Simulation summary

Formula  Case  Theory  Remark  σ_peak of the O K-edge absorption (single peak) [Mb]
amorphous InGaZnO4 (cooled at 3 K/ps)  O atom (of a hydroxyl; neighbours Zn at 2.01 Å (which has 4 O), Zn at 2.03 Å (4 O), In at 2.19 Å (6 O); H at 1.004 Å; 1.0 Å from the defect) at interstitial H (charge +1; as a hydroxyl; nearest metals Zn at 2.4 Å, Zn at 2.4 Å, In at 2.6 Å, Zn at 2.7 Å and In at 2.9 Å), 1 eV broadening, energy scale calibrated to ZnO's measured peak  r2SCAN with a full core hole  not checked against measurements; a learned potential made the glass  1.61